Calculations on Cu₄Cd₂Si₂Te₅S₃ (P1, no. 1) with PBEsol yield a mixing enthalpy with respect to Pmn21 Cu₂CdSiS₄ and Pmn21 Cu₂CdSiTe₄ of 40.25 meV atom⁻¹.